Computed values

Task: estimate the RPBE//rev-vdW-DF2 result for SiCl4 on the Si-terminated PtSi(011) surface (axes b < a < c) (remark: the same calculation in rev-vdW-DF2 missed its lab check).
Answer: chemisorption or physisorption energy (negative if bound) 0.24 eV and formation energy E_f with respect to gaseous HCl, SiH4 and H2 -2.51 eV

Q: What does DFT-LDA give for perovskite-structured GdScO3 ((001) film at -3% biaxial strain, space group P21/m, pseudocubic axes a ≤ b) (remark: the same calculation in r2SCAN+rVV10 missed its lab check; r2SCAN+rVV10 missed a lab check of how strain shifts anatase's soft mode)?
A: The a-axis soft-mode frequency is 180 1/cm, the b-axis soft-mode frequency is 73 1/cm, the soft-mode frequency (E ∥ c) is 88 1/cm, the soft-mode fraction of the ionic dielectric constant along a is 0.16, the Δε_soft/ε_ion along b is 0.28 and the soft-mode dielectric strength normalised to the sum over all polar phonons (E ∥ c) is 0.21.

Q: What does rev-vdW-DF2//r2SCAN+rVV10 give for XeF2 on β-Si3N4(0001) with surface coverages of 6.0 NH2/nm² and 6.0 NH/nm² (coverage 0.67 per nm², reacted: split into Xe (unbound), F (unbound) and F (on Si), 2 Xe-F bonds opened) (remark: not checked against measurements)?
A: The reaction energy for chemisorption from the gas, with reaction at the surface (negative = exothermic) is -2.76 eV.

Task: estimate the transition-state theory on HSE06-D3(BJ)//r2SCAN+rVV10 result for the reaction O-H* + HfCp(NMe2)3 → O-Hf(C5H5)(NMe2)2* + HNMe2 (HfCp(NMe2)3 = (cyclopentadienyl)tris(dimethylamido)hafnium) at a full inhibitor layer of (dimethylamino)trimethylsilane (bound by SiMe3(NMe2) + H* → SiC3H9* + C2H7N; 2.5 per nm²), less one molecule per cell, on amorphous HfO2 with 6.7 OH per 100 Å² of surface (1.19 nm² cell, gas at 10 Pa) (remark: not checked against measurements; one patch of a glass that a learned potential made; with estimated vibrations).
Answer: common logarithm of the net per-site reaction rate in s⁻¹ at 150 °C, competition from other reactions ignored -1.6, common logarithm of the net per-site reaction rate in s⁻¹ at 250 °C, competition from other reactions ignored -2.6 and common logarithm of the net per-site reaction rate in s⁻¹ at 350 °C, competition from other reactions ignored -3.4

Q: What does r2SCAN+rVV10 give for 2-atom Ta cluster on CH3-covered Si(111) with full coverage of one CH3 on each top-layer Si atom (lowest flat-lying form) (remark: may include a change of the surface itself; a lower structure may have been missed)?
A: The shortest Ta-Ta internuclear distance in the cluster is 2.21 Å, the shortest adsorbate–H(surface) distance is 2.14 Å, the net Bader charge of the cluster is 0.19 e, the cluster net spin magnetic moment from Hirshfeld analysis is 0.0 μB and the energy to detach the cluster from the support with its shape held frozen (positive if bound) is 0.66 eV.

Task: estimate the CCSD(T)//PBE0-D3(BJ) result for the gas-phase reaction BMe2(NC4H8) → BMe2 + NC4H8 (NC4H8: pyrrolidino) (remark: not checked against measurements).
Answer: bond dissociation enthalpy (BDE) at 298 K 520.4 kJ mol⁻¹

Q: What does harmonic transition-state theory on r2SCAN+rVV10//rev-vdW-DF2 give for the dissociation of adsorbed CH2C(CH2)CH2O into adsorbed trimethylenemethane and O on Ru(10-15) (tmm: trimethylenemethane) (remark: the same calculation in rev-vdW-DF2 missed its lab check on barriers)?
A: The log10 of the forward rate constant in s⁻¹ at 200 °C is 4.2, the log10 of the forward rate constant in s⁻¹ at 300 °C is 5.8, the log10 of the forward rate constant in s⁻¹ at 400 °C is 6.9 and the 300 °C reverse rate constant per site at unit coverages, log10(k/s⁻¹) is -5.4.

Task: estimate the DFT (PBEsol) result for perovskite SrTiO3:Mg,Nb (1 Mg_Ti + 2 Nb_Ti per 8 f.u.) (lowest arrangement found, stress-free, space group P1) (remark: not checked against measurements; its symmetry isn't settled).
Answer: lowest optical phonon frequency at q = 0 (40-atom cell, no non-analytic correction) 27 1/cm and highest zone-centre optical phonon frequency in the 40-atom cell without LO-TO splitting 826 1/cm

Task: estimate the DFT (PBEsol) result for wurtzite GaN co-doped with Li (4.17% of cation sites) and Si (8.33% of cation sites) (stress-free, one quasi-random Ga42Si4Li2N48 cell) (remark: not checked against measurements).
Answer: piezoelectrically stiffened longitudinal sound velocity along the c axis 8.10 km s⁻¹

Task: estimate the r2SCAN-D4/SMD//B3LYP-D4 result for F⁻ attack on the germanium model cluster GeHF2-GeH3 with Ge–Ge bond rupture in aqueous solution (3 further explicit waters, etchant at 1 mol/L, associative path) (remark: this method missed its lab check; no saddle was found, so a constrained structure stands in for it; in ωB97M-V/SMD it lies below a neighboring minimum, so is no barrier from that side).
Answer: relative Gibbs energy of TS1 (Ge-F formation, 25 °C, separated reactants taken as zero) 31.4 kJ mol⁻¹

Task: estimate the ωB97M-V/SMD//B3LYP-D4 result for the aqueous cleavage of the Si-O bond of Si(OH)3-OGa(OH)2(H2O) (a cluster model of a silicate of Ga) by water (3 further explicit waters, in pure water, associative path) (remark: this method missed its lab check; includes the metal's uptake of water; the metal may hold too few waters; forms with a further bridge, which can be much lower, were left out).
Answer: ΔGPC relative to isolated reactants (T = 25 °C) 5.2 kJ mol⁻¹

Q: What does RPBE on rescaled r2SCAN geometries give for a freestanding 1.89 nm thick membrane with (111) surface orientation, made of Al3Sc (scandium trialuminide) in Pm-3m (8 atomic layers, with 3.5 O atoms/nm² adsorbed in an ordered layer on the top face)?
A: The DOS(EF) normalised by the number of atoms in the conductor is 0.358 states/(eV atom).

Task: estimate the rev-vdW-DF2 result for AlF adsorbed on Al-terminated Al3Ta(110).
Answer: ΔE_ZPE upon adsorption 0.03 eV, adsorbate net charge from Bader charge analysis -0.15 e, change in work function due to adsorption of one adsorbate per 1.4 nm² 0.59 eV and upper end of the adsorbate's harmonic vibrational spectrum 756 1/cm

Q: What does transition-state theory on optB88-vdW//r2SCAN+rVV10 give for HfCl4 adsorbed on a full inhibitor layer of HCOOH (bound by HCOOH + OH* → CHO2* + H2O; 4.1 per nm²) on amorphous SiO2 with 4.1 OH per nm² (1.45 nm² cell, gas at 10 Pa) (remark: not checked against measurements; one patch of a glass that a learned potential made; the slab has a lower form; with estimated vibrations)?
A: The log10 of the equilibrium fractional coverage of the molecular (non-dissociated) precursor state at 250 °C, ignoring its reactions is -1.6.

Task: estimate the r2SCAN+rVV10 result for the etch step HCl(g) → Cl (on 2 Zr) + H (on 1 O) (HCl splitting its H-Cl bond, starting over Zr and O) on bare monoclinic ZrO2(001) slab (1.07 nm² cell) (remark: not checked against measurements; the surface is metastable, as it has a lower form).
Answer: product energy minus the sum of the isolated reactant energies -1.69 eV

Task: estimate the DFT-LDA result for wurtzite AlN co-doped with Ca (8.33% of cation sites) and Hf (8.33% of cation sites) ((0001) film at 0% biaxial strain, one quasi-random Al40Ca4Hf4N48 cell) (remark: not checked against measurements).
Answer: ε11^S (static, ⊥ c) 9.08 and c-axis static dielectric constant, strain-clamped 11.46

Q: What does r2SCAN+rVV10 give for the Ta_6 cluster on a 1T-HfS2 monolayer (lowest flat-lying form)?
A: The shortest Ta-Ta internuclear distance in the cluster is 2.59 Å, the shortest adsorbate–S(surface) distance is 2.32 Å, the net Bader charge of the cluster is 4.05 e, the cluster net spin magnetic moment from Hirshfeld analysis is 0.0 μB and the energy to detach the cluster from the support with its shape held frozen (positive if bound) is 14.40 eV.

Q: What does r2SCAN+rVV10 give for an isolated Ti atom on pristine W2N(001) (tetragonal, prototype β-Mo2N) (remark: this method missed its lab check on metal adatoms; the adatom is metastable, as it's lower once it enters or rearranges the surface; the slab's magnetism may be an artefact; the surface is metastable, as it has a lower form)?
A: The adsorption energy relative to the free atom (negative = bound) is -4.745 eV.

Q: What does r2SCAN meta-GGA give for a Ga atom (bonded to 4 O; 2.33 Å from the defect) at interstitial H (charge -1; as a hydroxyl; nearest metals Ga at 2.3 Å, Zn at 2.6 Å, Ga at 2.7 Å, Ga at 3.0 Å and In at 3.6 Å) in underdense amorphous InGaZnO4 of density 5.24 g/cm³ (remark: such values missed their lab check; a learned potential made the glass; metals trap two of the electrons, and in HSE06 such forms are almost never as stable as charge +1)?
A: The quadrupole interaction constant C_Q of the ⁷¹Ga nucleus is 15.0 MHz and the electric field gradient asymmetry parameter is 0.70.

Q: What does r2SCAN with HSE06 band edges give for an interstitial zinc atom in CuAu-ordered Ga0.5Al0.5As in P-4m2 (an ordered alloy) (remark: a lower state may be missing; a charge may not be stable)?
A: The zero-phonon line for hole capture in charge state +1 is 1.01 eV, the relaxation energy for hole capture in charge state +1 is 0.14 eV, the average phonon energy for hole capture in charge state +1 is 31 meV, the lower-bound Huang-Rhys factor for capture of a hole by the defect with charge +1 is 4.5, the crossing-point barrier for nonradiative multiphonon hole capture by the center in charge state +1 is 1.35 eV and the emission FWHM at 300 K for hole capture in charge state +1 is 0.21 eV.

Q: What does scalar-relativistic r2SCAN give for an isolated pair of neutral As and Os atoms (lowest electronic state found)?
A: The excitation energy from the lowest to the next electron configuration found at 0.35 Å is 0.16 eV, the excitation energy from the lowest to the next electron configuration found at 0.4 Å is 0.72 eV, the excitation energy from the lowest to the next electron configuration found at 0.45 Å is 0.89 eV, the excitation energy from the lowest to the next electron configuration found at 0.5 Å is 0.66 eV, the excitation energy from the lowest to the next electron configuration found at 1.1 Å is 0.67 eV and the excitation energy from the lowest to the next electron configuration found at 1.3 Å is 0.79 eV.

Task: estimate the r2SCAN meta-GGA result for O bound to the Si vacancy in TiSi (titanium monosilicide) in Pnma (remark: not checked against measurements).
Answer: log10 of the vacancy-to-host-atom ratio at which half of the oxygen is trapped at 100 °C -44.0, log10 of the vacancy-to-host-atom ratio at which half of the oxygen is trapped at 400 °C -24.5 and log10 of the vacancy-to-host-atom ratio at which half of the oxygen is trapped at 800 °C -15.5

Task: estimate the r2SCAN+rVV10//rev-vdW-DF2 result for the reaction CH3CHCH2* → CH2CHCH2* + H* on Co(0001) (remark: not checked against measurements).
Answer: ΔE of reaction with adsorbates at infinite separation -0.56 eV

Q: What does r2SCAN meta-GGA give for an O atom (bonded to 3 In; 3.11 Å from the defect) at an O vacancy holding one H (charge -1; as H on metal; the missing O was bonded to 1 In, 1 Ga and 1 Zn; nearest metals Zn at 1.8 Å, In at 1.8 Å, In at 2.8 Å, In at 2.9 Å and Ga at 3.1 Å) in amorphous 4:2:3 indium-gallium-zinc oxide (remark: such values missed their lab check; a learned potential made the glass; metals trap two of the electrons, and in HSE06 such forms are almost never as stable as charge +1)?
A: The ¹⁷O quadrupolar coupling constant C_Q is 3.56 MHz and the electric field gradient asymmetry parameter is 0.34.